| Compound | Symmetry | Theory | Remark | Formation enthalpy [eV per atom] |
|---|---|---|---|---|
| SrAgSb | P63/mmc | mBEEF | - | -0.88 |
| HfZn₂ | P6/mmm | HSE06 | doubtful: it includes the strain energy of another functional's geometry | -0.22 |
| CaAgGaAl₂ | I4mm | MS2 | - | -0.35 |
| Ba₂CuZn | R3m | PET-OMat-S (machine-learned potential) | - | -0.13 |
| RuCu2 | Cmcm | LDA+SOC | doubtful: it includes the strain energy of another functional's geometry | 0.30 |
| In2Al3Sb5 | R3m | r²SCAN | - | -0.24 |
| D022 NbAl₃ | - | r²SCAN | - | -0.49 |
| HfZrTi₂N₄ | Pmmm | PBEsol | - | -1.86 |
| CaPt₂GaGe | I4mm | SG4 | - | -0.77 |
| HgSbO2I | P21/m | HSE06 | doubtful: it relaxed to a cell whose proportions differ from the given one's by over 8% | -0.82 |
| Cd₂HgSSe₂ | P3m1 | LAK | doubtful: it includes the strain energy of another functional's geometry | -0.58 |
| Ti₄Pt₄Ge₃Si | Pmm2 | rev-vdW-DF2 | doubtful: it includes the strain energy of another functional's geometry | -0.88 |
| LaAgMg₅ | P4/mmm | WC | - | -0.07 |
| CsRbH₂Cl₄ | I422 | PBEsol+D3(BJ) | doubtful: it includes the strain energy of another functional's geometry | -1.44 |
| Ti₂TaWN₂ | P4mm | TM | - | -0.57 |
| TiRhCuAl | F-43m | RPA@r2SCAN | - | -0.62 |
| HfPt₂S₆ | R3̄ | rev-vdW-DF2 | - | -0.89 |
| AuAsO2 | P21/m | r²SCAN | - | -0.63 |
| ScNi₂Ga₂ | I4/mmm | PBEsol | - | -0.51 |
| Pb₅S₃Te₂ | I4̄m2 | LAK | doubtful: it includes the strain energy of another functional's geometry | -0.46 |
| MgCuAgHfTe₄ | I4̄ | optB88-vdW | - | -0.45 |
| In2PbI6 | R3 | vdW-DF-C09 | - | -1.10 |
| HfTiS₄ | Pmn2₁ | PET-OMat-S (machine-learned potential) | - | -1.30 |
| BaMg₂AgIn | I4mm | PBEsol | - | -0.26 |